DFT results

SrCaN [C2/m]
functional: vdW-DF-cx
energy barrier for interlayer sliding: 1.56 meV Å⁻²
sliding barrier ΔE$_{slide}$ (larger value if there are two inequivalent gaps): 1.56 meV Å⁻²

titanium lead nitride (Ti2PbN) [P63/mmc]
functional: OFR2
magnetization M: 0.00 μB per atom

CoNi6Ge [Fm-3m]
functional: r2SCAN
K$_0$: 214 GPa

CaPtGa4 [Cmcm], neutral Ca vacancy
functional: r2SCAN
net magnetic moment of the vacancy supercell relative to the pristine supercell: 0.00 Bohr magnetons

tetragonal ZrTaS [P4/nmm]
functional: r2SCAN
magnetization M: 0.00 μB per atom

NaSr4O4F [I4/m], (001) surface
functional: r2SCAN
surface energy: 0.58 J/m2

hexagonal CsInB$_2$N$_2$ [P-6m2]
functional: r²SCAN+rVV10
remark: the magnetic order is undecided
largest local moment: 0.09 Bohr magnetons
magnetization: 0.00 T
spin polarization ratio at the Fermi energy (absolute value): 13 %

tetragonal Ti$_2$Si$_2$Se [P4/nmm]
functional: r2SCAN
D$_{calc}$: 4.48 g/cm³
E$_{hull}$ (compound itself excluded from the hull): 298 meV atom⁻¹
energy of cohesion: 4.82 eV atom⁻¹
electronic density of states at the Fermi level N(E$_F$): 0.41 per eV per atom

orthorhombic Ca$_2$In$_2$O$_5$ [Pnma]
functional: HSE06
magnetization M: 0.00 μB per atom

tetragonal BaSr$_2$La$_3$Te$_6$ [P-4m2]
functional: r²SCAN+rVV10
D$_{calc}$: 5.76 g/cm³
E$_{hull}$ (compound itself excluded from the hull): 48 meV atom⁻¹
energy of cohesion: 4.72 eV atom⁻¹
electronic density of states at the Fermi level N(E$_F$): 0.43 per eV per atom

monoclinic EuAg$_2$NiC$_{16}$N$_{12}$ [Pm]
functional: r²SCAN+rVV10
D$_{calc}$: 2.84 g/cm³
E$_{hull}$ (compound itself excluded from the hull): 490 meV atom⁻¹
energy of cohesion: 5.72 eV atom⁻¹

cubic Ti$_3$TaC$_4$ [Pm-3m]
functional: r2SCAN
D$_{calc}$: 7.44 g/cm³
E$_{hull}$ (compound itself excluded from the hull): 0 meV atom⁻¹
energy of cohesion: 7.51 eV atom⁻¹
electronic density of states at the Fermi level N(E$_F$): 0.21 per eV per atom

ZnB4N4 [P31m]
functional: r2SCAN
E$_{form}$: -1.10 eV atom⁻¹

monoclinic La$_2$O$_2$(SO$_4$) [C2/c]
functional: HSE06
static k value: 15.0

monoclinic Cd$_2$Al$_2$O$_5$ [Cc], (30-1) surface plane
functional: r2SCAN
remark: may be polar
surface energy: 1.35 J/m2

K2Y2Sc10Ge3S12 [C2/m]
functional: r2SCAN
atomic volume: 21.9 Å³ per atom